crystal, system, functional, remark, thermochemical threshold at 0 K [eV]
dissociative ionization of gaseous Mn(OH)(CO)₃ to Mn(OH)(CO)₂⁺ + CO + 2e⁻ by electron impact, -, ωB97M-V//ωB97X-D3(BJ), not checked against measurements; far from the other functionals, 7.40
gas-phase reaction e + ZnCl(OCH₂CF₃) → Zn(OCH₂CF₃)⁺ + Cl + 2e with rearrangement of the fragment ion, -, PBE0-D3(BJ)//ωB97X-D3(BJ), not checked against measurements, 12.76
dissociative attachment process e + HNO₃ → H + NO₃⁻ in the gas phase, parent molecule: nitric acid, CCSD(T)//ωB97X-D3(BJ), not checked against measurements, 0.41
gas-phase dissociative electron attachment e⁻ + TaEtCl2 → TaEtCl + Cl⁻, -, r2SCAN-D4//ωB97X-D3(BJ), not checked against measurements; a ground state's spin is unsure, 1.29